DFT results

## Ta3PoI7 [P3m1]
r2SCAN shifted to the HSE06 gap + spin-orbit coupling results
long-wavelength limit of the optical refractive index n∞: 2.93
ε∞: 8.59
RI at 589 nm: 3.07
long-wavelength Δn: 0.204
optical birefringence at 589 nm: 0.413
energy at which direct absorption first reaches 1 per micrometre: 1.12 eV

## Ba2Ti6O11N2 [Cm, #8]
r²SCAN results
stiffness matrix element C11: 169 GPa
stiffness matrix element C12: 111 GPa
stiffness matrix element C13: 91.4 GPa
stiffness matrix element C22: 317 GPa
stiffness matrix element C23: 96.3 GPa
stiffness matrix element C33: 274 GPa

## BaIrAl [Pnma, #62], 193Ir Mössbauer effect
r²SCAN results
chemical isomer shift of Ir relative to iridium metal: 1.85 mm/s

## Y(NH3)5(BH4)3 [P6_3, #173]
r2SCAN+rVV10 shifted to the HSE06 gap results
index of refraction at 589 nm for light polarized perpendicular to the c-axis: 1.54
refractive index along the c axis at 589 nm: 1.52

## K4(Se2)(SeH)2 [C2/m, #12]
r2SCAN+rVV10 results
electron effective mass: 0.74 m0

## BaMg2PtIn [I4mm, #107]
r²SCAN results
zz component of the Ba electric-field-gradient tensor in its principal axis system: 6.82 ×10²¹ V/m²
Ba-site field-gradient asymmetry parameter: 0.00
magnitude of e²qQ/h at the Ba site: 38.9 MHz
highest Ba NQR frequency: 19.5 MHz
zz component of the Mg electric-field-gradient tensor in its principal axis system: -0.84 ×10²¹ V/m²
Mg-site field-gradient asymmetry parameter: 0.89

## Rb7Au5O2 [Immm, #71]
r²SCAN results
formation enthalpy: -0.66 eV atom⁻¹

## Li5BSe4 [Pmmn, #59]
HSE06 results
calculated minimum direct energy gap: 3.65 eV
calculated band gap with SOC: 3.52 eV

## CaIn2Bi [I-4m2, #119]
r2SCAN+rVV10 results
Ca 3d projected DOS at the Fermi level (states/eV per Ca atom): 0.34
In 5s projected DOS at the Fermi level (states/eV per In atom): 0.098
In 5p projected DOS at the Fermi level (states/eV per In atom): 0.22
Bi 6s projected DOS at the Fermi level (states/eV per Bi atom): 0.019
Bi 6p projected DOS at the Fermi level (states/eV per Bi atom): 0.47

## Pb2GdSbO6 [C2/m, #12]
r²SCAN results
number of electrons in occupied 6s states per Pb atom: 1.9
mean energy of the filled lead 6s states measured from the valence band edge: -5.74 eV
number of electrons in occupied 6p states per Pb atom: 0.9
mean energy of the filled lead 6p states measured from the valence band edge: -2.85 eV
number of electrons in occupied 5d states per Gd atom: 1.3
mean energy of the filled gadolinium 5d states measured from the valence band edge: -3.43 eV

## Li4Sc3PuS8 [R-3m]
r2SCAN shifted to the HSE06 gap results
index of refraction at 589 nm for light polarized perpendicular to the c-axis: 3.00
refractive index along the c axis at 589 nm: 2.44

## Sc2VPt9 [P4/mmm]
r²SCAN results
nearest-neighbour spacing d(Pt–Pt): 2.74 Å
NN V–Pt separation: 2.74 Å
NN Sc–Pt separation: 2.79 Å